Calculated properties

DFT-HSE06 predicts that Zn2Ge [Fm-3m] has a DOS within ~0.4 eV of E_F of 0.155 states/eV per atom and a highest Gamma-point phonon wavenumber of the calculated cell of 191.2 cm-1.

In experiments on unstrained ZrN (Fm-3m), the resistivity is 20 μΩ cm (ceramic). DFT-PBEsol predicts that rock-salt ZrN (+1.6% biaxial strain in the (110) plane, other dimensions held) has an intrinsic resistivity at 300 K of 13.1 micro-ohm cm.

HSE06@PBE predicts that CdHgS2 [P3m1] (+2.4% biaxial strain in the (0001) plane, other dimensions held) has a computed band gap E_g of 1.06 eV.

HISS gives In6P2AsSb3 [P3m1] (remark: doubtful: the gap is so narrow that the bands may be inverted) a m_h* (harmonic average over directions) of 0.117 m0.